Computed values

* a 2-atom Ag cluster on bare TiN(100), unreacted with the surface: RPBE (remark: the same calculation in r2SCAN+rVV10 missed its lab check; the program warned about an electronic state) energy of the heaped or upright form less the flat-lying form 0.03 eV
* 4-atom Cu cluster on hydroxylated monoclinic HfO2(-111), with 2.3 terminal OH and 2.3 bridging OH per nm², unreacted with the surface: rev-vdW-DF2 (remark: the same calculation in r2SCAN+rVV10 missed its lab check) energy of the heaped or upright form less the flat-lying form 0.72 eV
* supported Pt_3 cluster on bare c-TaN(100) with a distorted substrate, unreacted with the surface: RPBE (remark: the same calculation in r2SCAN+rVV10 missed its lab check; a soft, vacancy-free slab, unlike the real crystal) energy of the heaped or upright form less the flat-lying form 1.27 eV
* a 4-atom Au cluster on hydroxylated α-Al2O3(0001), with 15.3 bridging OH per nm², unreacted with the surface: GGA-PBEsol (remark: the same calculation in r2SCAN+rVV10 missed its lab check; the flat form may be barely stable, or a saddle; the flat form isn't level) energy of the heaped or upright form less the flat-lying form -1.20 eV
* supported Fe_5 cluster on a single layer of MoS2, unreacted with the surface: r²SCAN+rVV10 (remark: this method missed its lab check; rests on an intact structure that is metastable against reacting with the surface; the flat form isn't level) energy of the heaped or upright form less the flat-lying form -0.87 eV
* Ni_6 cluster on the clean W-terminated WC(0001) surface, unreacted with the surface: RPBE (remark: the same calculation in r2SCAN+rVV10 missed its lab check; a larger cell may hold a lower, longer shape) energy of the heaped or upright form less the flat-lying form 1.34 eV
* a 2-atom Rh cluster on monolayer 1T-SnS2, unreacted with the surface: r²SCAN+rVV10 (remark: this method missed its lab check; rests on an intact structure that is metastable against reacting with the surface; the flat form isn't level) energy of the heaped or upright form less the flat-lying form 0.95 eV
* Ni_6 cluster on the clean AlN(10-10) surface, unreacted with the surface: HSE06+D3(BJ)//r²SCAN+rVV10 (remark: the same calculation in r2SCAN+rVV10 missed its lab check; the program warned about an electronic state) energy of the heaped or upright form less the flat-lying form 0.61 eV